Calculated properties

crystal & case & method & remark & result \\
\hline
amorphous HfO2 with 6.7 OH/nm² & reaction OH* + Si(nBu)(OH)3 → C4H11O3Si* + H2O (Si(nBu)(OH)3 = butyltrihydroxysilane), 1.19 nm² periodic slab, gas held at 10 Pa & transition-state theory on HSE06-D3(BJ)//r2SCAN+rVV10 & not checked against measurements; one patch of a glass that a learned potential made; with estimated vibrations & Arrhenius activation energy for desorption of the gaseous product at 250 °C 0.92 eV; log10(k_des/s⁻¹) of the gaseous product at 250 °C 7.7 \\
amorphous SiO2 with 4.1 OH per nm² & band of the rock of CH3 bonded to C (mixed with the skeletal bend at N bonded to two C and Hf; skeletal bend at Hf bonded to three N and O; the 3rd highest in wavenumber of 3 such; one mode per cell) at the reacting site before the step O-H* + O-Hf(NEtMe)3* → (O)2Hf(NEtMe)2* + HNEtMe (earlier: Hf(NEtMe)4 binds at O-H and loses NEtMe as HNEtMe), 1.5 nm² cell & r2SCAN+rVV10 & not checked against measurements; one small patch, and a learned potential made the glass & surface-normal component of the infrared intensity per cell 1.6 km/mol \\
non-crystalline In–Ga–Zn oxide with [In]:[Ga]:[Zn] = 3:2:1 & O atom (of those within 4 Å) whose 1s level changes most at interstitial H (charge -1) & r2SCAN ΔSCF & not checked against measurements; a learned potential made the glass; without the cell's charged background, about 0.2 eV higher per unit of positive charge; some sites aren't minima in HSE06; some sites include a lasting rearrangement of the glass; most sites probably have a lower form & avg. ΔBE(O 1s) (7 sites, vs. mean O BE of the defect-free film) -0.15 eV; shift in O 1s core-electron binding energy (ΔCEBE) from the O average of the film without defects, minimum of 7 sites -0.84 eV; highest O 1s core-level shift among 7 sites, relative to the mean O 1s binding energy of the defect-free film 0.75 eV \\
fluorine incorporated in place of oxygen in an amorphous InGaZnO4 network quenched at 3 kelvin per picosecond & mean over sites, EF = E_CBM, vs. ½F2 and ½O2 & HSE06 (relaxed in HSE06) & a learned potential made the glass; not checked against measurements; some sites trap no further electrons & formation energy in charge state +1 -0.69 eV \\